Computed values

Q: What does ωB97M-V//ωB97X-D3(BJ) give for the gas-phase ion-pair formation e⁻ + Pt(MeCp)Me2 → Pt(MeCp)Me⁺ + CH3⁻ + e⁻ (remark: not checked against measurements)?
A: The thermochemical threshold energy at 0 K is 9.36 eV.